{"formula": "fluorinated α-Al2O3(0001), with 10.2 F per nm²", "case": "ligand transfer F* + Al(CH3)3 → CH3* + AlF(CH3)2, which hands CH3 to a top Al atom (originally bonded to 2 O and 2 F; already with 1 CH3 in place of as many F), 1.37 nm² cell", "xc": "RPBE//r2SCAN+rVV10", "remark": "r2SCAN+rVV10 missed its lab check on barriers; a higher saddle may lie on the way; a lower path may exist; the saddle may be that of another motion; the starting surface has a lower form", "energy barrier from the adsorbed state [eV]": 1.18, "transition-state energy vs. reactants at infinite separation [eV]": 0.90}
{"formula": "α-cristobalite SiO2(101) at a hydroxyl coverage of 4.9 nm⁻² (one OH per silanol Si)", "case": "reaction Sn-O-H* + SiH3(NiPr2) → Sn-O-SiH3* + HNiPr2 (next cycle's ligand exchange; following O-H* + SnCl4 → O-SnCl3* + HCl and then O-SnCl3* + H2O → O-SnCl2(OH)* + HCl and then O-SnCl2(OH)* + H2O → O-SnCl(OH)2* + HCl and then O-SnCl(OH)2* + H2O → O-Sn(OH)3* + HCl; the grafted Sn is bonded to one O and one OH of the surface), 1.63 nm² surface cell", "xc": "HSE06-D3(BJ)//r2SCAN+rVV10 with a ωB97M-V cluster correction", "remark": "r2SCAN+rVV10 missed its lab check on barriers; a barrierless path may exist; the starting surface has a lower form", "ΔE‡, largest minimum-to-saddle rise [eV]": 0.20, "relative energy of the TS (separated reactants = 0) [eV]": -0.60}
{"formula": "hydroxylated monoclinic HfO2(-111), with 2.3 terminal OH and 2.3 bridging OH per nm²", "case": "reaction O-H* + O-AlMe(OiPr)* → (O)2Al(OiPr)* + CH4 (later ligand exchange; following O-H* + AlMe2(OiPr) → O-AlMe(OiPr)* + CH4; the grafted Al is bonded to one O and one OH of the surface), 1.31 nm² cell", "xc": "ωB97M-V//r2SCAN+rVV10", "remark": "r2SCAN+rVV10 missed its lab check on barriers", "E_act [eV]": 1.91, "Eb,rev referenced to the adsorbed products [eV]": 1.12}
{"formula": "β-phase Si3N4(0001) at coverages of 6.0 NH2 nm⁻² and 6.0 NH nm⁻²", "case": "reaction N-H* + Sn(iPr)(NMe2)3 → N-Sn(iPr)(NMe2)2* + HNMe2 (first ligand exchange), 1.50 nm² surface cell", "xc": "RPBE//r2SCAN+rVV10", "remark": "r2SCAN+rVV10 missed its lab check on barriers", "reaction barrier with respect to the adsorbed initial state [eV]": 1.66, "relative energy of the TS (separated reactants = 0) [eV]": 2.15, "reverse activation barrier Ea,r with respect to the adsorbed products [eV]": 0.14}
{"formula": "bare Ge(111), with adatoms and rest atoms (2×2)", "case": "etch step CH2F2(g) → CH2F (on 1 Ge) + F (on 1 Ge) (CH2F2 breaking its C-F bond), 1.66 nm² supercell", "xc": "r2SCAN+rVV10", "remark": "not checked against measurements", "activation energy Ea with respect to the adsorbed reactant state [eV]": 1.18, "relative TS energy (separated reactants = 0) [eV]": 0.97, "activation energy of the reverse reaction [eV]": 2.48, "overall barrier height (largest energy of any state relative to any preceding state) [eV]": 1.18}